Simulation summary

We ran r²SCAN+rVV10 shifted to the HSE06 gap on allochalcoselite (PbCu₆O₂(SeO₃)₂Cl₅) and found that its computed onset energy in excess of the band gap E_g is 0.07 eV, its direct absorption onset at α = 10 μm⁻¹ is 3.10 eV, its 589 nm absorption coefficient due to k-conserving transitions is 0.00 per μm and its limiting efficiency of a 0.5-micrometre-thick solar cell based on the direct absorption spectrum is 12.6 %.
When Na₂ZnSi₂S₆ [Cc] is calculated with r²SCAN with spin–orbit coupling, the energy separation of the spin-split valence bands is 0.00 meV and the SOC-induced conduction-band spin splitting is 1 meV.